DFT results

| formula | symmetry | theory | compression modulus [GPa] |
|---|---|---|---|
| B<sub>4</sub>CaS<sub>7</sub> | Pmn2<sub>1</sub> | r²SCAN | 59 |